DFT results

Within LAK on r²SCAN geometries, cubic BN (F-43m) with Ge on 6.25% of the B sites (5.3×10²¹ cm⁻³) (periodic array of neutral dopants, at the undoped r2SCAN lattice, no spin-orbit coupling) (remark: not checked against measurements) is found to have a mean energy of the Ge s level in the conduction band (above the valence band edge) of 8.24 eV, a bottom of the Ge s level in the conduction band (above the valence band edge) of 8.10 eV, a top of the Ge s level in the conduction band (above the valence band edge) of 8.34 eV, a filling of the Ge s level in the conduction band of 0.0 % and a share on Ge of the Ge s level in the conduction band of 32 %.